Simulation summary

Calculations on HfSnS4 (P-3m1) (+2.4% biaxial strain in the (0001) plane) with PW91 yield a theoretical energy band gap of 0.83 eV.
With HSE06, we obtain for strontium hafnate (R3m) a theoretical energy band gap of 5.31 eV. As measured, SrHfO3 (cubic perovskite, Pm-3m) has a band gap of 6.1 eV.